DFT results

transition-state theory on rev-vdW-DF2//r2SCAN+rVV10 run on amorphous SiO2 with 4.1 OH/nm², reaction C2H2N3* + H2 → triazole + H* at a full inhibitor layer of 1,2,4-triazole (bound by triazole + OH* → C2H2N3* + H2O; 3.4 per nm²), 1.45 nm² cell, gas at 10 Pa (remark: r2SCAN+rVV10 missed its lab check on layers' densities and losses; one patch of a glass that a learned potential made; the slab has a lower form) finished: activation energy for reaction out of the adsorbed state from the Arrhenius equation at 250 °C = 1.32 eV, log10[k(250 °C)/s⁻¹] for the adsorbed precursor state reacting = -2.1, log10 of the backward rate constant (s⁻¹) at 250 °C = 1.0, Arrhenius desorption energy E_des of the gaseous product, T = 250 °C = 0.52 eV, log10 k_des (k_des in s⁻¹) for the gaseous product at 250 °C = 11.3, log10 of the reaction probability at 250 °C = -15.0
r2SCAN on HSE06 geometries run on α-Al2O3 (space group R-3c), Zn on Al's site, charge 0, spin 1/2, about C1 symmetry, nucleus: O with 3 Al at 1.85 to 1.96 Å and 1 Zn at 1.92 Å, 3.94 Å from the atom with the most spin (remark: in a test radical the isotropic part was over 25% off the all-electron value) finished: isotropic part of the ¹⁷O hyperfine tensor = -34.6 MHz, axial component of the ¹⁷O hyperfine tensor, (A∥ − A_iso)/2 = -29.2 MHz
HISS run on InGaZnO4 (space group #10), Hg at the Ga position, with its cations ordered, net spin 0 μB at charge +1 and 1 μB at charge 0 finished: configuration-coordinate difference ΔQ between the q = +1 and q = 0 equilibrium geometries = 1.79 amu^½ Å, ΔR_max between charge states +1 and 0 = 0.15 angstrom
a collision-limit estimate on r2SCAN-D4//PBE0-D3(BJ) run on the gas-phase reaction ZrCl3(NiPr2) → ZrCl3 + NiPr2 (remark: not checked against measurements) finished: upper limit of log10 k∞ (k∞ in s⁻¹) at 200 °C = -20.1, upper limit of log10 k∞ (k∞ in s⁻¹) at 300 °C = -13.1, upper limit of log10 k∞ (k∞ in s⁻¹) at 400 °C = -8.2
PBEsol ΔSCF on r2SCAN+rVV10 geometries run on Ru(0001) with one hcp-bound O atom per four top-layer Ru atoms (2×2 periodicity), C atom (bonded to 3 H and N; one of 3 alike) of intact adsorbed NMe3, coverage 0.99 per nm² (remark: its lab check passed, but had no case like this) finished: C 1s binding energy (referenced to the Fermi level, calibrated to one measured line) = 285.23 eV
r2SCAN+rVV10 run on F2 on am-HfO2 with a surface OH concentration of 6.7×10¹⁴ cm⁻², coverage 0.84 per nm², reacted: split into 2 × F (on Hf), 1 F-F bond opened (remark: one small patch, and a learned potential made the glass) finished: shortest F_ads–Hf_surf bond distance = 2.01 angstrom, shortest O-H···F hydrogen bond length, from surface H to acceptor F = 1.52 angstrom
transition-state theory on ωB97M-V//r2SCAN+rVV10 with a CCSD(T) cluster correction run on mixed OH- and H-terminated Si(100)-(2×1), one of each on every dimer, OH all on one side of the dimer row, reaction O-H* + GaMe3 → O-GaMe2* + CH4 (first ligand exchange), 1.18 nm² cell (remark: r2SCAN+rVV10 missed its lab check on barriers) finished: log₁₀ of the rate of crossing the barrier from the gas, per free site, in s⁻¹, at p = 1 Torr and T = 100 °C = -1.4, log₁₀ of the rate of crossing the barrier from the gas, per free site, in s⁻¹, at p = 1 Torr and T = 200 °C = -1.0, log₁₀ of the rate of crossing the barrier from the gas, per free site, in s⁻¹, at p = 1 Torr and T = 300 °C = -0.8, log₁₀ of the rate of crossing the barrier from the gas, per free site, in s⁻¹, at p = 1 Torr and T = 400 °C = -0.6, log₁₀ of the first-order rate constant for reaction from the adsorbed state, in s⁻¹, at 100 °C = -0.4, log₁₀ of the first-order rate constant for reaction from the adsorbed state, in s⁻¹, at 200 °C = 2.5
DFT-r2SCAN run on amorphous Ga2O3, O atom (bonded to 4 Ga; 3.54 Å from the defect) at interstitial H (charge +1; as a hydroxyl; nearest metals Ga at 2.4 Å, Ga at 2.6 Å, Ga at 2.6 Å, Ga at 3.1 Å and Ga at 3.4 Å) (remark: not checked against measurements; a learned potential made the glass; includes a lasting rearrangement of the glass; without the cell's charged background, about 0.2 eV higher per unit of positive charge; with the core hole its sign may differ) finished: initial-state O 1s core-level binding energy shift relative to the O average in the defect-free film = 0.93 eV, initial-state chemical shift of the O 1s XPS binding energy from the same atom's defect-free value = 0.12 eV
DFT-HSE06 run on wurtzite ZnO, Li–vacancy pair moving on the Zn sublattice, path: the lowest for long-range travel within one plane, charge -3 (remark: the pair may not be bound; a rival form or path lies close; not checked against measurements) finished: ΔVm (> 0 if the migration barrier rises under compression) = -3.6 Å3, slope of migration energy vs. tensile biaxial strain in the (001) plane = 57 meV/%, smallest signed change in migration barrier per unit tensile strain over all orientations, uniaxial stress along [100] = -24 meV/%, (∂Em/∂ε)_max over orientations, uniaxial stress along [100], tension positive = 68 meV/%
optB88-vdW//r2SCAN+rVV10 run on Cu(111) (clean surface), inhibitor layer of pentanenitrile (bound by BuCN → C5H8N* + ½ H2), 1.48 nm² cell (remark: r2SCAN+rVV10 missed its lab check on layers' densities and losses; this layer may not form) finished: incremental reaction energy per molecule from 0 to 0.7 molecules per nm² = 0.23 eV, incremental reaction energy per molecule from 0.7 to 1.3 molecules per nm² = 0.08 eV, incremental reaction energy per molecule from 1.3 to 2 molecules per nm² = -0.20 eV, incremental reaction energy per molecule from 2 to 2.7 molecules per nm² = -0.02 eV, incremental reaction energy per molecule from 2.7 to 3.4 molecules per nm² = -0.17 eV, incremental reaction energy per molecule from 3.4 to 4 molecules per nm² = 0.42 eV
B2GP-PLYP-D3(BJ)//ωB97X-D3(BJ) run on gas-phase dissociative ionization e⁻ + BMe(OH2) → BMe⁺ + H2O + 2 e⁻ (remark: not checked against measurements) finished: Eth (thermochemical, 0 K) = 8.80 eV
rev-vdW-DF2 run on substitutional Mg at a top-layer Si site of the Si-terminated TaSi2(10-12) surface (remark: this method missed its lab check on pure metals) finished: E_f(Mg_Si) with respect to solid Mg and Si = 0.91 eV, segregation energy relative to the equivalent site 4.2 Å below the surface (negative if this site is favored) = -0.60 eV
DFT-HSE06 run on α-quartz GeO2 (space group P3121), interstitial H next to interstitial H, in its lowest form at each charge (remark: not checked against measurements) finished: Ω_rel at q = 0 = 15.4 Å3, formation energy sensitivity to equibiaxial tensile strain in the (001) plane for the defect with charge 0, ∂E_form/∂ε = -62 meV/%, dE_f/dε for uniaxial stress ∥ [100] (ε > 0 in tension, q = 0, min. over orientations) = -26 meV/%, strain derivative of the defect formation energy for uniaxial stress along [100] (tensile strain positive), charge state 0, maximum over defect orientations = -17 meV/%
ωB97M-V/C-PCM//B3LYP-D4 run on aqueous cleavage of the Sn-O bond of Sn(OH)3-OIn(OH)2(H2O) (a cluster model of an oxide of In, Ga, Zn or Sn, such as IGZO or ITO) by H2O2 (keeping its O-O bond), 3 further explicit waters, etchant at 1 mol/L, a path on which the metal first binds the new group (remark: this method missed its lab check; includes the metal's uptake of water; the metal may hold too few waters; forms with a further bridge, which can be much lower, were left out) finished: Gibbs free energy of the reactant complex relative to the separated reactants at 25 °C = -85.6 kJ mol⁻¹, ΔG_TS1 relative to the sum of the isolated reactants (Sn–O bond making, T = 25 °C) = -74.3 kJ mol⁻¹, ΔG(INT1) at 25 °C relative to separated reactants (scissile bond intact, incoming non-water ligand coordinated to the metal) = -98.2 kJ mol⁻¹, Gibbs energy of the 2nd intermediate with respect to the infinitely separated reactants at 25 °C (bond retained, new group other than water coordinated to the metal) = -97.2 kJ mol⁻¹, Gibbs free energy change from the isolated reactants to transition state 3 (tin–oxygen bond scission) at 25 °C = -57.4 kJ mol⁻¹, relative free energy of the product complex (PC) at 25 °C, with the sum of the isolated reactants set to zero = -56.2 kJ mol⁻¹
optB88-vdW//rev-vdW-DF2 run on cleavage of oxygen from surface-bound CH3CH(O)CHN(CH2)CH2, with CH3CHCHN(CH2)CH2 and O both staying adsorbed, on NiSi2(111) terminated by silicon (remark: the same calculation in rev-vdW-DF2 missed its lab check) finished: ETS − EIS, with the adsorbed reactant as initial state = 1.04 eV
rev-vdW-DF2 run on reaction Ir(acac)(CO)2* → Ir(acac)(CO)* + CO* on Ir(111) precovered with 5.0 O per nm², 1.61 nm² cell, acac: acetylacetonate (remark: this method missed its lab check on clean surfaces' barriers) finished: ETS − EIS, with the adsorbed reactant as initial state = 0.54 eV, energy of the activated complex relative to the reactant in the gas phase = -1.95 eV, transition-state energy relative to that on the clean surface, both referenced to the gas phase = 0.62 eV